Crystal	Space group	Functional	E − E(Aea2) [meV/atom]
SO2	P42/mnm	RPA@r²SCAN	1337